Computed values

r2SCAN on HSE06 geometries predicts that C replacing Si next to C replacing O (C_Si–C_O) in alpha-quartz SiO2 (#154) (charge +1, spin 1/2, about C1 symmetry) has a sum of C atomic spin populations of 0.69 electrons, a sum of O atomic spin populations of 0.30 electrons and a sum of Si atomic spin populations of 0.01 electrons.